Compound	Theory	γ_int [J/m2]
Na on BAs(110)	r²SCAN	-0.144
NiGe on In2AsP(001)	r²SCAN	1.00
Sr5Ge3 on SiGe(110)	r²SCAN	0.463
TiSi on BeTe(001)	r²SCAN	0.945
IrGe on InGaP2(001)	r²SCAN	0.858
TiSi on GaAs(001)	r²SCAN	0.953
Rh2Si on BeTe(110)	r²SCAN	1.07
TiGe2 on InP(110)	r²SCAN	0.733
Li on InAs(001)	r²SCAN	-2.58
ZrSi2 on GaSb(001)	r²SCAN	0.526
HfC on InGaAs2(110)	r²SCAN	0.656
TaGe2 on InAlAs2(001)	r²SCAN	1.13
Li on In2AsP(001)	r²SCAN	-2.61
CoSi2 on ZnS(001)	r²SCAN	1.18
Cr on Ga2AsP(110)	r²SCAN	1.53
MoSi2 on Ge(001)	r²SCAN	2.01